| Formula | Symmetry | System | Theory | Remark | Result | measured |
|---|---|---|---|---|---|---|
| ScGaN<sub>2</sub> | P4/mmm, tetragonal | - | HSEsol | - | computed smallest valence-to-conduction band gap at the same k-point 1.169 eV | - |
| CdSnS<sub>2</sub> | Pmm2, orthorhombic | cell parameters taken from PbSnS<sub>2</sub> | PBEsol | without LO-TO splitting | highest Γ-point phonon frequency 161 cm^-1 | - |
| TaW<sub>2</sub>MoSe<sub>8</sub> | Pmm2, orthorhombic | - | rev-vdW-DF2 | - | average volume per atom 20.9 Å³/atom | - |
| Mg<sub>4</sub>As<sub>2</sub>Se | P-6m2, hexagonal | - | PBEsol | - | electron effective mass 0.11 m₀ | - |
| TaNbVN<sub>3</sub> | P3m1, trigonal | +3% axial strain in the [0001] direction | LDA | - | average Poisson strain -0.526 % | - |
| cubic strontium zirconate | - | - | GW (G0W0 from PBEsol) | - | computed smallest valence-to-conduction band gap at the same k-point 5.370 eV | - |
| ScInN<sub>2</sub> | P3m1, trigonal | (0001) in-plane biaxial strain of +3.6% | LDA | doubtful: it relaxed to a cell whose proportions differ from the given one's by over 8% | computed smallest valence-to-conduction band gap at the same k-point 0.963 eV | - |
| strontium titanate | P4mm, tetragonal | at 3 gigapascals | GW (G0W0 from PBE) | - | computed band gap 3.36 eV | SrTiO3 (Pm-3m) at ambient pressure: band gap = 3.2 eV (bulk) |